First-principles data

amorphous InGaZnO<sub>4</sub> (a-InGaZnO<sub>4</sub>), O atom (bonded to 2 In and 1 Ga; 2.87 Å from the defect) at an O vacancy holding one H (charge -1; as H on metal; the missing O was bonded to 3 In and 1 Zn; nearest metals Zn at 1.6 Å, In at 1.9 Å, In at 2.4 Å, In at 2.4 Å and Ga at 3.5 Å) | LAK on r2SCAN geometries (remark: such values missed their lab check; a learned potential made the glass; metals trap two of the electrons, and in HSE06 such forms are almost never as stable as charge +1) | oxygen-17 quadrupolar coupling C_Q: 4.80 MHz